First-principles data

Formula, Method, Remark, Result
orthorhombic RuP2(010)/tetragonal CuGaSe2(103) junction, r2SCAN+rVV10, -, work of separation (WoS) 1.07 J/m2; shortest interatomic distance across the interface 2.17 Å; interface dipole potential step ΔV -0.0345 eV
P63/mmc Os(0001) on P42/mnm MoO2(101), r2SCAN+rVV10, -, work of separation (WoS) 3.55 J/m2; shortest interatomic distance across the interface 2.02 Å
cubic Ir(100)/cubic Ag3PO4(100) junction, r2SCAN+rVV10, this method failed a lab check: work of separation, work of separation (WoS) 2.43 J/m2
α-SnWO4(010)/tetragonal SnO2(101) junction, r2SCAN+rVV10, -, work of separation (WoS) 0.952 J/m2; shortest interatomic distance across the interface 2.21 Å; interface dipole potential step ΔV -0.451 eV